Formula  Space group  Case  Theory  E_surf [J/m²]
monoclinic ordered Hg0.5Zn0.5S0.75Se0.25 (010) surface  Cm, monoclinic  4.0 Å thick  DFT (PBEsol)  0.24